Sc2In4O9 [P-3c1] / the study of doping limits (r2SCAN, against HSE06's band edges) / E_CBM − E_pin for n-type doping -0.52 eV / E_F − E_V at the p-type doping limit 0.85 eV / lower of the two doping limits, each measured into the gap from its band edge -0.52 eV
InTe7S16 [R-3m] / HSE06+D3 / calculated E_g 0.0 eV
LiNbO3-type zinc metagermanate / DFT (r2SCAN) / calculated E_g 2.4 eV
Hf3ZrO [Cm], (20-1) surface / r2SCAN+rVV10 / surface energy γ 2.3 J/m²